DFT results

Q: What does DFT-HSE06 give for gold tin sulfide (Au<sub>2</sub>SnS<sub>3</sub>) [Cc]?
A: The computed widest gap in the density of states around E<sub>F</sub> is 2.175 eV and the computed gap between the highest occupied and lowest unoccupied levels is 2.175 eV.

Q: What does DFT-PBE give for N substituting for O in ZrO2 [Ccce] (under -3.6% of biaxial strain in the (110) plane, 1 in 16)?
A: The computed widest gap in the density of states around E<sub>F</sub> is 2.574 eV and the computed gap between the highest occupied and lowest unoccupied levels is 0.285 eV.
As measured, undoped ZrO2 (phase not stated) has a band gap of 5.8 eV.

Q: What does PBE+D3 give for the point defect P<sub>C</sub> (site 1 of 2) in 4H-silicon carbide [P6<sub>3</sub>mc] (site fraction 1/16)?
A: The computed widest gap in the density of states around E<sub>F</sub> is 1.054 eV and the computed gap between the highest occupied and lowest unoccupied levels is 0.000 eV.
As measured, undoped SiC (4H, P63mc) has a band gap of 3.2 eV (298 K).

Q: What does DFT-r2SCAN give for gallium aluminum phosphide (Ga<sub>5</sub>AlP<sub>6</sub>) [C222]?
A: The computed widest gap in the density of states around E<sub>F</sub> is 1.871 eV and the computed gap between the highest occupied and lowest unoccupied levels is 1.871 eV.